First-principles data

Compound & System & Method & Remark & Electron barrier from the Fermi level to the oxide's CBM [eV] \\
\hline
a stack of monoclinic HfO2(010) between TiN(001) electrodes with 3.7 more O per nm² & interface 2 & r²SCAN & one small model of the interface; the same calculation in HSE06 failed its lab check & 1.71 \\